Formula & Space group & Method & Remark & Result \\
\hline
Mg4SiGe3P2As6 & P1 & r2SCAN & doubtful & electron band mass 0.68 m0 \\
BaSrAg2PSb & Imm2 & LDA & - & theoretical band gap 0.00 eV \\